Calculated properties

r2SCAN+U run on F6MoY (No. 148) finished: largest spin moment within a sphere = 1.76 μB
r²SCAN run on FePt6Ta (No. 123) finished: largest spin moment within a sphere = 3.58 μB